Sr6CSeCl6 (P4/mmm, No. 123), same cell size and shape as Sr6CTeCl6
functional: DFT-r2SCAN
mean nearest-neighbour distance: 2.888 Å
avg. NN distance at the Se site (6 neighbors): 3.160 Å

Cu2AlYO2Se2 (P4mm, No. 99), same cell size and shape as YScCu2O2Se2
functional: DFT-r2SCAN
mean nearest-neighbour distance: 2.232 Å
avg. NN distance at the Al site (4 neighbors): 1.922 Å